Computed values

gaseous Ag(N2) (name: (dinitrogen)silver) was studied in PBE0-D3(BJ)//ωB97X-D3(BJ) (remark: not checked against measurements), where its vertical ionization energy equals 7.52 eV, its first adiabatic ionization energy equals 7.02 eV, its EA_vert equals 1.10 eV, its electron affinity (adiabatic) equals 1.14 eV and its vertical detachment energy of the anion equals 1.14 eV. wurtzite GaN with 4.17% Ca and 2.08% Nb on the cation sublattice (cell and ions relaxed to zero stress, single Ga45Ca2NbN48 SQS cell) was studied in GGA-PBEsol (remark: the same calculation in r2SCAN+rVV10 missed its lab check), where its εxx^∞ (x ⊥ c) equals 6.04 and its ε∞ parallel to c equals 6.26. a neutral Fe atom interacting with a neutral Ir atom in vacuum (most stable electronic state found, E = 0 for the dissociated atoms) was studied in scalar-relativistic Hartree-Fock (remark: not checked against measurements), where its pair potential V(r) at r = 0.3 Å equals 10928.0 eV, its pair potential V(r) at r = 0.35 Å equals 7230.6 eV, its pair potential V(r) at r = 0.4 Å equals 4888.0 eV, its pair potential V(r) at r = 0.45 Å equals 3416.7 eV, its pair potential V(r) at r = 0.5 Å equals 2455.7 eV and its pair potential V(r) at r = 0.6 Å equals 1327.0 eV. A Si atom (bonded to H and 3 N) of intact adsorbed SiH(NMe2)3 on clean Ru(0001) (surface concentration Γ = 0.99 nm⁻²) was studied in RPBE ΔSCF on r²SCAN+rVV10 geometries (remark: its lab check passed, but had no case like this; at best metastable, as a reacted form is lower), where its Si 2p3/2 core-level binding energy relative to EF (calibrated against one experimental peak) equals 102.08 eV. The recoil ejection of O from the surface of bare amorphous InGaZnO4 (kick along the outward normal to the O atom, which has 1 O-In and 1 O-Ga bonds to the surface and is outermost, 1.16 nm² cell at 0 K) was studied in r²SCAN molecular dynamics (remark: not checked against measurements; a learned potential made the glass), where its estimated asymptotic outward kinetic energy of O for an initial recoil energy of 6.035 eV equals 0.20 eV and its estimated asymptotic outward kinetic energy of O for an initial recoil energy of 8.094 eV equals 2.34 eV. Within HSE06 at r²SCAN's lattice, B_{C} in 4H-SiC (4H polytype, charge state -1, C_3v symmetry) is found to have a ⟨d(B–Si)⟩ over 4 Si neighbors of the defect B of 1.909 Å. Within HSE, a defect of charge +2 consisting of holes self-trapped as a peroxide in an amorphous oxide of indium, gallium and zinc in the atomic ratio 3:1:2 (Fermi level at the conduction band minimum, against the perfect film) (remark: a learned potential made the glass; not checked against measurements, and a related check on crystals missed) is found to have a standard deviation over sites at the top of the valence band of the formation energy (charge +2) of 0.30 eV. Within r²SCAN, an O atom (bonded to 1 In, 2 Ga and 1 Zn; 3.88 Å from the defect) at an O vacancy holding one H (charge -1; as H on metal; the missing O was bonded to 3 Ga; nearest metals Ga at 1.4 Å, Zn at 2.0 Å, Ga at 2.3 Å, Zn at 3.0 Å and Ga at 3.2 Å) in amorphous multicomponent oxide with In, Ga and Zn cations in a mole ratio of 1:2:1 (remark: not checked against measurements; a learned potential made the glass; metals trap two of the electrons, and in HSE06 such forms are almost never as stable as charge +1; without the cell's charged background, about 0.2 eV higher per unit of positive charge; with the core hole its sign may differ) is found to have an initial-state O 1s core-level binding energy shift relative to the O average in the defect-free film of 0.06 eV and an initial-state oxygen 1s core-electron binding energy minus that of the same atom without the defect of -0.06 eV. the aqueous cleavage of the Si-O bond of Si(OSiH3)(OH)2-OH (a cluster model of SiO2) by HF with H3O⁺ (3 further explicit waters, etchant at 1 mol/L, its parts already together, associative path) was studied in B3LYP-D4/C-PCM (remark: this method missed its lab check), where its Gibbs free energy rise ΔG (25 °C, between the two barrier-defining points of ωB97M-V) equals 68.6 kJ mol⁻¹. electron-impact ion-pair formation from gas-phase VOF2 giving VOF⁺ and F⁻ was studied in ωB97M-V//ωB97X-D3(BJ) (remark: not checked against measurements), where its 0 K thermochemical threshold energy equals 10.99 eV. Within rev-vdW-DF2, the elementary step NH(ads) + O(ads) → OH(ads) + N(ads) on Ni(111) (remark: not checked against measurements) is found to have a reaction energy relative to isolated adsorbed species, without coadsorbate interactions of 0.51 eV. the HF2⁻-induced cleavage in water of the Si-Si bond in the SiF-Si dimer of a silicon cluster model (a nine-atom Si(100) cage plus H caps) (3 additional explicit H₂O, etchant at 1 mol L⁻¹, associative reaction path) was studied in LC-ωPBE-D3(BJ)/SMD//B3LYP-D4 (remark: this method missed its lab check), where its Gibbs free energy barrier at 25 °C (largest rise from the reactants or any preceding minimum) equals 76.9 kJ mol⁻¹ and its base-10 logarithm of the per-bond Eyring rate in s⁻¹ at 25 °C and an etchant concentration of 1 mol L⁻¹ equals -0.7.